Crystal  Symmetry  System  Functional  Remark  Result
orthorhombic Cu2CdGeS2Te2  Ama2  +2.4% biaxial strain in (100), no Poisson relaxation  r2SCAN meta-GGA  -  electronic density of states near the Fermi level (within about 0.4 eV) 0.144 states/eV per atom; energy difference ΔE with respect to the unstrained lattice 11.52 meV/atom; average of the two in-plane principal stresses (tension taken as positive) 3.092 GPa
monoclinic Ti2SnPtS8  P2/m  -  rev-vdW-DF2  -  electronic density of states near the Fermi level (within about 0.4 eV) 0.252 states/eV per atom
rhombohedral Ga4Al3NSb6  R3m  -  r2SCAN meta-GGA  -  electronic density of states near the Fermi level (within about 0.4 eV) 0.077 states/eV per atom
orthorhombic CuAsTe  Pbcn  -  GGA-PBEsol  -  electronic density of states near the Fermi level (within about 0.4 eV) 0.218 states/eV per atom
orthorhombic Cd4LaZn  Pmma  in the Mg4LaZn lattice  GGA-PBEsol  -  electronic density of states near the Fermi level (within about 0.4 eV) 0.420 states/eV per atom
VAu6Li  P4/mmm  on the lattice of VAu6Cu  GGA-PBEsol  -  electronic density of states near the Fermi level (within about 0.4 eV) 0.742 states/eV per atom; highest spin moment of any atom 2.300 Bohr magnetons
BaTaO3  P63/mmc  -  GGA-PBEsol  -  electronic density of states near the Fermi level (within about 0.4 eV) 0.208 states/eV per atom
orthorhombic Fe2Pd3  Cmcm  90° spin spiral  DFT-LDA  -  electronic density of states near the Fermi level (within about 0.4 eV) 1.156 states/eV per atom; highest spin moment of any atom 2.763 Bohr magnetons; energy relative to the FM-initialized state 103.3 meV per Fe atom
trigonal NiCu10Al3  P3m1  P = 8 GPa  r2SCAN meta-GGA  doubtful  electronic density of states near the Fermi level (within about 0.4 eV) 0.368 states/eV per atom
monoclinic Mg2Pd5Ag3Au2  Cm  P = 2.5 GPa  r2SCAN meta-GGA  -  electronic density of states near the Fermi level (within about 0.4 eV) 0.331 states/eV per atom
orthorhombic Ta3W13  Amm2  P = 7.5 GPa  GGA-PBEsol  -  electronic density of states near the Fermi level (within about 0.4 eV) 0.405 states/eV per atom
tetragonal LaFe4Al8  I4/mmm  -  PBEsol+SOC  -  electronic density of states near the Fermi level (within about 0.4 eV) 0.630 states/eV per atom; highest spin moment of any atom 1.490 Bohr magnetons; largest orbital moment magnitude on any atom 0.051 Bohr magnetons
hexagonal Nb2NiAl3  P63/mmc  (10-10) plane strained biaxially by +1.2%  HSE06 hybrid DFT  -  electronic density of states near the Fermi level (within about 0.4 eV) 0.304 states/eV per atom
tetragonal Sc2MnAgC  P4/mmm  under +2.25% shear between [001] and [110]  GGA-PBEsol  -  electronic density of states near the Fermi level (within about 0.4 eV) 0.732 states/eV per atom; highest spin moment of any atom 2.212 Bohr magnetons; energy difference ΔE with respect to the unstrained lattice 1.465 meV/atom; shear stress 1.337 GPa
cubic TiS2 (titanium disulphide)  Pa-3  -  rev-vdW-DF2  -  electronic density of states near the Fermi level (within about 0.4 eV) 0.677 states/eV per atom; shear modulus (VRH average) 38.75 GPa; aggregate Young's modulus Y (VRH) 103.8 GPa; ΔE relative to C2/m 93.59 meV/atom; VRH Poisson's ratio 0.340; longitudinal sound velocity vl (polycrystalline) 6.772 km s⁻¹
orthorhombic Ba2PdGa3  Fmmm  -  GGA-PBEsol  -  electronic density of states near the Fermi level (within about 0.4 eV) 0.730 states/eV per atom
trigonal Mo2Ta2S5Te3  P3m1  -  GGA-PBEsol  doubtful  electronic density of states near the Fermi level (within about 0.4 eV) 0.449 states/eV per atom
orthorhombic Y4SiPTeSe  Imma  C2/m ordered phase, 50% dissimilar pairs  TASK  -  electronic density of states near the Fermi level (within about 0.4 eV) 0.249 states/eV per atom
monoclinic V2S5 (vanadium(V) sulfide)  P21/m  uniaxially strained by +1% along [010]  r²SCAN+D3(BJ)  -  electronic density of states near the Fermi level (within about 0.4 eV) 0.186 states/eV per atom
rhombohedral CaRuNi3O8  R-3m  -  SOGGA11  -  electronic density of states near the Fermi level (within about 0.4 eV) 0.580 states/eV per atom; spin polarization near the Fermi level 23.50 %; highest spin moment of any atom 1.310 Bohr magnetons
trigonal Sn9Si7  P3m1  -  LAK  -  electronic density of states near the Fermi level (within about 0.4 eV) 0.126 states/eV per atom
triclinic Pd2Cu13  P-1  (001) plane strained biaxially by -1.5%  GAM  -  electronic density of states near the Fermi level (within about 0.4 eV) 0.308 states/eV per atom
monoclinic CrTa4NbB6  P2/m  -  HSE12s  -  electronic density of states near the Fermi level (within about 0.4 eV) 0.207 states/eV per atom
Ca4ZnCu5Al2  Amm2  -  vdW-DF2  -  electronic density of states near the Fermi level (within about 0.4 eV) 0.474 states/eV per atom
monoclinic NbSn2PtTe7Se  Pm  uniaxially strained by -2.25% along [001]  HSE06 hybrid DFT  -  electronic density of states near the Fermi level (within about 0.4 eV) 0.333 states/eV per atom
rhombohedral Ga7N3As4  R3m  P = 16 GPa  DFT-LDA  -  electronic density of states near the Fermi level (within about 0.4 eV) 0.090 states/eV per atom
FeTl5Cd  Ama2  -  r2SCAN meta-GGA  -  electronic density of states near the Fermi level (within about 0.4 eV) 0.516 states/eV per atom; spin polarization near the Fermi level -24.35 %; highest spin moment of any atom 2.975 Bohr magnetons
monoclinic HfVSe4  P21/m  AFM, alternating (010) planes  r²SCAN+D3(BJ)  -  electronic density of states near the Fermi level (within about 0.4 eV) 0.448 states/eV per atom; spin polarization near the Fermi level 6.99 %; highest spin moment of any atom 1.331 Bohr magnetons
rhombohedral MoMn3Te8  R-3m  -  rev-vdW-DF2+SOC  -  electronic density of states near the Fermi level (within about 0.4 eV) 0.676 states/eV per atom; highest spin moment of any atom 2.923 Bohr magnetons; largest orbital moment magnitude on any atom 0.066 Bohr magnetons
orthorhombic Ni4V2Ge5  Ibam  uniaxially strained by -1% along [100]  r²SCAN+rVV10  -  electronic density of states near the Fermi level (within about 0.4 eV) 0.638 states/eV per atom
monoclinic Hf5Ti3Mo6  Pm  -  HSE12s  -  electronic density of states near the Fermi level (within about 0.4 eV) 0.930 states/eV per atom
Ta2Co3NiSi6  R3m  at 3 GPa  r2SCAN meta-GGA  -  electronic density of states near the Fermi level (within about 0.4 eV) 0.324 states/eV per atom